Computed values

r²SCAN gives orthorhombic BiO₆Pb₂Sc in #38 (same cell size and shape as ScPb₂TaO₆) (remark: doubtful) a theoretical band gap of 0.36 eV.